Simulation summary

Compound, Space group, Functional, Formation energy [eV/atom]
cubic GaCr4Te8 (gallium chromium telluride), "F-43m, cubic", r2SCAN+rVV10, -0.42
orthorhombic Ba3SrPd intermetallic, "Pmn21, orthorhombic", r2SCAN+rVV10, -0.26
orthorhombic Ca2Ir2Al intermetallic, "Immm, orthorhombic", r2SCAN, -0.68
Sc4RuRh3, Pmmm, r2SCAN, -0.98
tetragonal RbInS2 (rubidium indium sulfide), "I4/mcm, tetragonal", r2SCAN+rVV10, -1.15
C12H25Cl3CuN4, R3, r2SCAN+rVV10, -0.21
Cs5H3I2, C2/m, r2SCAN+rVV10, -0.87
tetragonal Y4Ir3Au intermetallic, "P4/mmm, tetragonal", r2SCAN, -0.89